Calculated properties

## MgHgO2 (R-3m, no. 166)
LAK results
formation energy: -1.64 eV atom⁻¹

## RbNa2H2F (I4/mmm, no. 139)
r²SCAN results
effective mass of electrons: 1.14 m₀